crystal  symmetry  functional  remark  energy of mixing from MgCd2Te3 and MgCd2Se3 in the Cc structure [meV/atom]
MgCd₂Te₂Se  P1, triclinic  r²SCAN0  doubtful: it includes the strain energy of another functional's geometry  13.9